DFT results

[optB88-vdW] BaIn2Te4 (P4/nbm), neutral vacancy on the tellurium sublattice, 28-atom supercell, referenced to the pure elements (remark: doubtful: it includes the strain energy of another functional's geometry): formation energy = 1.88 eV
[DFT-HSE06] ordered Mg0.5Zn0.5S0.875Se0.125 (Pm), neutral vacancy on the sulfur sublattice (site 7 of 7), 32-atom supercell, referenced to the pure elements: formation energy = 4.33 eV
[DFT-r2SCAN] ordered In0.375Al0.625P0.125As0.875 (Pm), neutral vacancy on the arsenic sublattice (site 2 of 7), 32-atom supercell, referenced to the pure elements: formation energy = 3.63 eV
[DFT-PBEsol] ordered Mg0.25Cd0.375Zn0.375S (Pm), neutral zinc-on-cadmium antisite defect (site 1 of 3), 32-atom supercell, referenced to the pure elements: formation energy = -0.32 eV